DFT results

When rhombohedral Al2In3AsSb4 in R3m is calculated with GGA-PBEsol, the Voigt–Reuss–Hill shear modulus is 24.10 GPa, the Hill Young's modulus EH is 62.09 GPa, the elastic stiffness c11 is 85.14 GPa, the elastic stiffness c12 is 33.25 GPa, the elastic stiffness c13 is 27.64 GPa and the elastic stiffness c33 is 92.30 GPa.